Simulation summary

## m-HfO2, Ni_Hf, charge +2, spin 1, about C1 symmetry, nucleus: O with 1 Ni at 1.94 Å and 2 Hf at 2.33 to 2.48 Å, with the most spin
DD-PBE0 on HSE06 geometries results
remark: a lower, rearranged state exists
¹⁷O Fermi contact term: -30.2 MHz
axial component of the ¹⁷O hyperfine tensor, (A∥ − A_iso)/2: -63.5 MHz
¹⁷O CQ: -12.5 MHz
net unpaired spin inside the atomic Voronoi polyhedron: 0.929 electrons

## alpha-quartz SiO2 (P3221), Ge on Si's site next to N on O's site, charge +1, spin 1, about C1 symmetry, nucleus: O with 2 Si at 1.58 to 1.63 Å, 2.65 Å from the atom with the most spin
DD-PBE0 on HSE06 geometries results
¹⁷O Fermi contact term: -3.93 MHz
axial component of the ¹⁷O hyperfine tensor, (A∥ − A_iso)/2: -2.11 MHz
¹⁷O CQ: -5.12 MHz
net unpaired spin inside the atomic Voronoi polyhedron: 0.022 electrons

## InGaZnO4 (#10), V_In, Ga and Zn ordered in rows, charge 0, spin 1/2, on the In site with 6 O at a mean 2.19 Å, about C1 symmetry, nucleus: O with 1 O at 1.31 Å, 1 Zn at 2.22 Å and 1 In at 2.39 Å, 1.31 Å from the atom with the most spin
r2SCAN on HSE06 geometries results
remark: the state is in doubt; in a test radical the isotropic part was over 25% off the all-electron value
¹⁷O Fermi contact term: -68.1 MHz
axial component of the ¹⁷O hyperfine tensor, (A∥ − A_iso)/2: -80.2 MHz

## HfZrO4 (#7), Al_Hf, polar orthorhombic phase, Hf and Zr in alternate (001) planes, charge 0, spin 1/2, about C1 symmetry, nucleus: O with 1 Hf at 2.02 Å and 2 Zr at 2.02 to 2.12 Å, 2.81 Å from the atom with the most spin
DD-PBE0 on HSE06 geometries results
remark: a lower, rearranged state exists
¹⁷O Fermi contact term: -3.01 MHz
axial component of the ¹⁷O hyperfine tensor, (A∥ − A_iso)/2: -2.95 MHz
¹⁷O CQ: -1.02 MHz
net unpaired spin inside the atomic Voronoi polyhedron: 0.015 electrons